DFT results

a TiO₂/GeO₂ superlattice (rutile phase, (101) stacking) (alternating 2 and 1 cation planes, zero stress) was studied in DFT (PBEsol) (remark: not checked against measurements), where its E_form from 0.667 rutile-type TiO₂ + 0.333 rutile-type GeO₂ equals 60.8 meV per formula unit.